{"formula": "gas-phase dissociation GeH2(NHMe2)⁺ → GeH(NHMe2)⁺ + H", "xc": "ωB97M-V//ωB97X-D3(BJ)", "remark": "not checked against measurements", "energy of dissociation at 0 K [eV]": 1.94}
{"formula": "amorphous ternary oxide containing indium and zinc in a mole ratio of 1 to 2", "case": "Zn atom (bonded to 4 O at 1.92 to 2.09 Å), defect-free, quenched sample 2", "xc": "HSE06 on r2SCAN geometries", "remark": "such values missed their lab check; a learned potential made the glass", "C_Q (e²qQ/h) of ⁶⁷Zn [MHz]": 21.5}